Crystal	Symmetry	Method	Largest screened d-shell local moment in the paramagnetic phase [Bohr magnetons]	Largest instantaneous d-shell magnetic moment [Bohr magnetons]	m*/m_band
BeHgCuSe3	Imm2	PBEsol+DMFT	0.020	0.411	1.009